{"compound": "bare Cu(111) surface", "system": "reaction [C6H6N]* + TiI4 → I* + [C6H6N]TiI3 at a full inhibitor layer of aniline (bound by aniline → C6H6N* + ½ H2; 5.4 per nm²), less one molecule per cell,, 10 Pa gas pressure, 1.48 nm² cell", "method": "transition-state theory on optB88-vdW//r2SCAN+rVV10", "remark": "not checked against measurements; a lower path may exist; from a constrained structure, not a true saddle; the final products' energy is unknown; with estimated vibrations", "log10 of the net turnover frequency in s⁻¹ at 250 °C, neglecting competing reactions": -20.0, "log10 of the net turnover frequency in s⁻¹ at 400 °C, neglecting competing reactions": -15.7, "log10 of the net turnover frequency in s⁻¹ at 550 °C, neglecting competing reactions": -12.9}
{"compound": "amorphous HfO₂ film surface with an areal OH density of 6.7/nm²", "system": "reaction O-H* + HfCpCl3 → O-Hf(C5H5)Cl2* + HCl (HfCpCl3 = trichloro(cyclopentadienyl)hafnium) at a full inhibitor layer of butanethiol (bound by BuSH + OH* → C4H9S* + H2O; 3.3 per nm²), 10 Pa gas pressure, 1.19 nm² cell", "method": "transition-state theory on r2SCAN+rVV10", "remark": "not checked against measurements; from a constrained structure, not a true saddle; one patch of a glass that a learned potential made; with estimated vibrations", "Arrhenius activation energy Ea with the adsorbed state as initial state, T = 250 °C [eV]": 1.07, "log10 of the frequency factor for reaction of the adsorbed molecule in s⁻¹ at 250 °C": 12.2, "common logarithm of the forward reaction rate coefficient (per second, from the adsorbed state) at 250 °C": 1.9, "log10 of the probability of reaction per gas-surface collision at 250 °C": -4.1}
{"compound": "amorphous SiO₂ film surface with an areal OH density of 4.1/nm²", "system": "reaction [C8H18O3P]* + Mo(CO)6 → [C8H18O3P]Mo(CO)5* + CO at a full inhibitor layer of octylphosphonic acid (bound by OctPO3H2 + OH* → PC8H18O3* + H2O; 4.1 per nm²), 1.45 nm² surface unit cell", "method": "r2SCAN+rVV10", "remark": "one patch of a glass that a learned potential made; the slab has a lower form", "reacting Mo···O separation at the transition state [Å]": 2.76, "reacting Mo···C separation at the transition state [Å]": 3.20}
{"compound": "disordered RuO₂ layer on Ru(0001), with 3.8 OH per nm² (a model of ruthenium's native oxide)", "system": "reaction Ru(chd)(CO)3 → RuC9H8O3* (in which its C bonds to the surface's O; Ru(chd)(CO)3 = tricarbonyl(1,3-cyclohexadiene)ruthenium), 1.57 nm² surface unit cell", "method": "RPBE//r2SCAN+rVV10", "remark": "not checked against measurements; its electronic state is in doubt; one patch of a glass that a learned potential made", "reaction energy from the separated reactants to the adsorbed products [eV]": 0.47}